Calculated properties

We ran DFT-PBEsol on SC16 AlAs and found that its compression modulus is 72 GPa. Experimentally, AlAs (F-43m) has a bulk modulus of 78.1 GPa.
We ran SevenNet-l3i5 (machine-learned potential) on intermetallic Ca$_3$In$_2$ in P4/mbm and found that its compression modulus is 30 GPa.
We ran PET-OMat-S (machine-learned potential) on Ru3Ni5Ge2Si2 in P3m1 and found that its compression modulus is 204 GPa.
We ran SevenNet-0 (machine-learned potential) on Ti3SiSe8 in C2/m and found that its compression modulus is 39 GPa.
When YSc$_4$N$_5$ (yttrium scandium nitride) in Immm is calculated with PET-OMAD-S+D3(BJ) (machine-learned potential), the compression modulus is 202 GPa.
We ran MACE-MPA-0 (machine-learned potential) on Cd$_6$Se$_5$Te in R3 and found that its compression modulus is 38 GPa.
We ran PET-MAD-S 1.6+D3(BJ) (machine-learned potential) on ScAl$_2$F$_9$ (scandium aluminum fluoride) in P4/mmm and found that its compression modulus is 116 GPa.
We ran DFT-PBE on ZrHfN$_2$ (zirconium hafnium nitride) in P4/mmm (cell parameters taken from ZrTiN$_2$) and found that its compression modulus is 357 GPa.
We ran PET-OMAD-S (machine-learned potential) on BaMgSi (barium magnesium silicide) in P4/nmm and found that its compression modulus is 33 GPa.
We ran PET-MAD-S 1.6 (machine-learned potential) on Zn$_3$Sn$_2$SeTe$_4$ in Cm and found that its compression modulus is 18 GPa.
When fluorite HfO$_2$ is calculated with PET-MAD-S 1.6 (machine-learned potential), the compression modulus is 269 GPa. Measurements on HfO2 (PbCl2 type, Pnma) find a bulk modulus of 340 GPa.
We ran GFN1-xTB (tight binding) on Si$_7$Ge$_4$Sn$_3$ in Cm and found that its compression modulus is 75 GPa.